First-principles data

## Cd₂P₂O₇ (P1̄, triclinic), (011)-oriented surface, top layer half a layer of O, then Cd, from the bulk band edges
HSE06 hybrid DFT results
E_vac − E_VBM: 8.55 eV

## breyite (CaSiO₃) (P1̄, triclinic), (011)-oriented surface, top layer O, then CaO₂, from the bulk band edges
r2SCAN meta-GGA results
E_vac − E_VBM: 7.17 eV

## Pt₃Ba₂O₈ (C2/m, monoclinic), (100)-oriented surface, top layer Ba, then 3 O, from the bulk band edges
r2SCAN meta-GGA results
remark: The ionisation energy lies outside the usual range, so it may be wrong
E_vac − E_VBM: 1.76 eV

## NbSr₂O₃N (Cmcm, orthorhombic), (110)-oriented surface, top layer half a layer of O, then O, from the bulk band edges
HSE06 hybrid DFT results
E_vac − E_VBM: 4.69 eV

## Ca3Ge2P4 (P21/c), (100) surface, ending in Ca (out of CaGe) over half a plane of P, Ge, 2 Ca, Ge (out of CaGe) and P, from the bulk band edges
r2SCAN meta-GGA results
E_vac − E_VBM: 2.01 eV

## SbAs₃Te₆ (P2₁/m, monoclinic), (001)-oriented surface, top layer Te, then Te and As, from the bulk band edges
r2SCAN+rVV10 results
E_vac − E_VBM: 4.67 eV

## AlNaH₄ (I4₁/a, tetragonal), (101)-oriented surface, top layer Na, then H, from the bulk band edges
r2SCAN meta-GGA results
E_vac − E_VBM: 5.98 eV

## BeHgS₂ (I4̄2d, tetragonal), (110)-oriented surface, top layer S, then HgBe, from the bulk band edges
r2SCAN meta-GGA results
E_vac − E_VBM: 6.11 eV